With r²SCAN, we obtain for ZnCo₁₁Al₆Si₁₂ [P31m, #157] a lattice parameter along the a axis of 6.813 angstrom and a c of 9.165 angstrom.
With SCAN+rVV10, we obtain for Nb₂CrRu₃ [R-3m, #166] a density of states N(E) averaged over approximately EF ± 0.4 eV of 0.982 states/eV per atom.
With vdW-DF3-opt1, we obtain for a Sb-on-Sn substitution (site 6 of 6) in ordered Sn₀.₆Ge₀.₄ [Cm, #8] (1 in 18) a density of states N(E) averaged over approximately EF ± 0.4 eV of 0.452 states/eV per atom.
With HSEsol, we obtain for Ta2Sn2S7Se [P3m1] a density of states N(E) averaged over approximately EF ± 0.4 eV of 0.240 states/eV per atom.
With B3LYP, we obtain for a S-on-O substitution (site 1 of 7) in PbFe₂P₄O₁₄ [P-1, #2] (1 in 28) (remark: not the ground state) a calculated maximum gap around the Fermi energy of 3.023 eV, a calculated gap between the highest occupied and lowest unoccupied levels of 3.023 eV, a net magnetic moment of the simulation cell (spin only) of 20 μ_B and a maximum spin magnetic moment on a single atom of 4.181 μ_B.
With r²SCAN+D3(BJ)-ATM, we obtain for a W-on-Ta substitution (site 1 of 3) in TiTa₃Nb₂C₃ [P3m1, #156] (1 in 12) a ΔE_sub of 0.62 eV.
Calculations on Ag₂₀FeCu₁₁ [I4mm, #107] with DFT-LDA yield a density of states N(E) averaged over approximately EF ± 0.4 eV of 0.372 states/eV per atom, a spin polarisation of the electronic states near the Fermi level of -24.20 % and a maximum spin magnetic moment on a single atom of 2.880 μ_B.
Calculations on Fe₂Ni₃Al₃ [Amm2, #38] with r²SCAN (remark: doubtful) yield an E_f of -0.44 eV atom⁻¹.
With GGA-PBEsol, we obtain for a neutral Hf monovacancy in Hf₂CSe MAX phase (32-atom cell) a density of states N(E) averaged over approximately EF ± 0.4 eV of 0.223 states/eV per atom.
With GAM, we obtain for a Pb-on-Ru substitution in Ru₂Al₃ [I4/mmm, #139] (1 in 18) a density of states N(E) averaged over approximately EF ± 0.4 eV of 0.269 states/eV per atom.
With WC, we obtain for CaMgW2O8 [I-4] (remark: doubtful: it includes the strain energy of another functional's geometry) an E_f of -2.52 eV atom⁻¹.
With GGA-PBEsol, we obtain for an Au-on-Ge substitution in chalcopyrite MgGeP₂ (1 in 8) a ΔE_sub of 2.19 eV.
Calculations on the (11-20) surface of hexagonal La2O2S [P-3m1] (6.0 Å film) with DFT-LDA yield a conduction band minimum below the vacuum level of 2.03 eV.
Calculations on the (010) surface of ZrInSb2 [Amm2] (4.0 Å film) with AM05 (remark: doubtful: it includes the strain energy of another functional's geometry) yield a γ_surf of 0.86 J/m2.
Calculations on W₂P₃ [C2/m, #12] with HISS yield a density of states N(E) averaged over approximately EF ± 0.4 eV of 0.219 states/eV per atom.
Calculations on a Br-on-I substitution (3-fold site) in Zr₆CI₁₂ [R-3, #148] (1 in 24) with r²SCAN yield a ΔE_sub of -0.57 eV.
With DFT-LDA, we obtain for a Sn-on-In substitution in ordered Sc₀.₇₅In₀.₂₅N [I4/mmm, #139] (1 in 4) (remark: doubtful: it includes the strain energy of another functional's geometry) a ΔE_sub of 0.45 eV.
With DSH, we obtain for a neutral Cu monovacancy in Ba₂CuF₆ [Cmce, #64] (36-atom cell) (remark: doubtful) a calculated maximum gap around the Fermi energy of 4.548 eV.
With r²SCAN, we obtain for a neutral In monovacancy (site 2 of 8) in In₈N₅P₃ [Pm, #6] (32-atom cell, from the pure elements) (remark: doubtful: a label or description may not fit the structure that was computed) a defect formation enthalpy ΔHf of 3.02 eV.
Calculations on TiMoAl6 [P4/mmm] with r²SCAN yield a lattice parameter along the a axis of 3.792 angstrom and a c of 8.416 angstrom.
Calculations on a neutral Mg monovacancy (next to 8 Au and 6 Mg) in Mg₅Au₆Ga [C2/m, #12] (24-atom cell) with GGA-PBEsol (remark: doubtful) yield a density of states N(E) averaged over approximately EF ± 0.4 eV of 0.312 states/eV per atom.
With GGA-PBEsol, we obtain for Sc₂Mn₂CSi₂ [I4/mmm, #139] an E_f of -0.67 eV atom⁻¹.
Calculations on a Zr-on-Sc substitution (4-fold site) in CaMgSc₄O₈ [R3m, #160] (1 in 16) with MS1 (remark: doubtful: it includes the strain energy of another functional's geometry) yield a ΔE_sub of 1.98 eV.
With optB88-vdW, we obtain for CaPdCd [Pnma, #62] (remark: doubtful: it includes the strain energy of another functional's geometry) an E_f of -0.65 eV atom⁻¹.
Calculations on Rh₈Sn [I4/mmm, #139] with r²SCAN+SOC yield an E_f of -0.07 eV atom⁻¹.
With MS1, we obtain for a P-on-C substitution in Y₆In₂C [Fm-3m, #225] (1 in 4) a density of states N(E) averaged over approximately EF ± 0.4 eV of 0.695 states/eV per atom.
Calculations on an In₂SnBr₂I₂(110) slab [C2/m, #12] (12.4 Å film) with HSE yield a calculated bandgap of 2.40 eV.
Calculations on a neutral S monovacancy (site 2 of 6) in W₃MoS₆Te₂ [P3m1, #156] (36-atom cell, from the pure elements) with r²SCAN+rVV10 yield a defect formation enthalpy ΔHf of 3.87 eV.
Calculations on a Ti₂V₂Mn(101) slab [I4/mmm, #139] (11.8 Å film) with optPBE-vdW yield a density of states N(E) averaged over approximately EF ± 0.2 eV of 1.259 states/eV per atom.
Calculations on Ti6Ga2Se [Fm-3m] with HSE (remark: doubtful: the gap is so narrow that the bands may be crossed or inverted) yield a calculated bandgap of 0.09 eV.
With r²SCAN, we obtain for Hf5TiCN5 [Pm] a lattice parameter along the a axis of 5.528 angstrom, a lattice constant b of 3.193 angstrom and a c of 7.783 angstrom.
With GGA-PBEsol, we obtain for an In-on-Sb substitution in Ca₂Pd₆Sb₃ [P31m, #157] (1 in 9) a density of states N(E) averaged over approximately EF ± 0.4 eV of 0.437 states/eV per atom.